Computed values

Formula & Method & Remark & Reaction energy per H for filling the vacancy with H from H$_{2}$(g), standard deviation over sites (q = 0 empty, q = +1 filled, E$_{F}$ at CBM) [eV] & Reaction energy per H for filling the vacancy with H from H$_{2}$(g), standard deviation over sites (q = +2 empty, q = +1 filled, E$_{F}$ at CBM) [eV] \\
\hline
one H substituting for O in amorphous In-Al-Zn oxide (In:Al:Zn = 3:1:2) & r2SCAN meta-GGA & a learned potential made the glass; not checked against measurements & 0.62 & 0.44 \\
one H trapped in an O vacancy in amorphous SnO$_{2}$ & HSE06 (relaxed in HSE06) & a learned potential made the glass; not checked against measurements & 0.87 & 0.57 \\
one H substituting for O in amorphous In-Si-Zn oxide (In:Si:Zn = 3:1:2) & HSE06 (relaxed in HSE06) & a learned potential made the glass; not checked against measurements & 0.59 & 0.36 \\
an O vacancy holding one H in amorphous Ga-Sn oxide (Ga:Sn = 1:1) & HSE06 (relaxed in HSE06) & a learned potential made the glass; not checked against measurements & 0.55 & 0.66 \\